Simulation summary

1. rhombohedral ScGaAlInO$_{6}$ in R3: SevenNet-l3i5 (machine-learned potential) elastic Debye temperature 568.9 K
2. monoclinic Cu$_{3}$In$_{2}$AlO$_{6}$ in C2/m: DFT-PBE elastic Debye temperature 399.0 K
3. rhombohedral TaNbWCo$_{9}$ in R3m: PET-OMat-S (machine-learned potential) elastic Debye temperature 467.1 K
4. monoclinic AgInBr$_{4}$ in P2$_{1}$/c: PET-OMat-S+D3(BJ) (machine-learned potential) elastic Debye temperature 139.9 K
5. monoclinic Ti$_{4}$Ru$_{2}$C$_{3}$N$_{3}$ in Pm: PET-MAD-S 1.6 (machine-learned potential) elastic Debye temperature 668.5 K
6. monoclinic CdSnAsP in Cc: PET-OMat-S (machine-learned potential) elastic Debye temperature 250.0 K
7. La2Sc8AlInN12 in C2/m: MACE-MPA-0 (machine-learned potential) elastic Debye temperature 620.5 K
8. orthorhombic PdIn$_{4}$ in Ccce: MACE-MPA-0 (machine-learned potential) elastic Debye temperature 102.2 K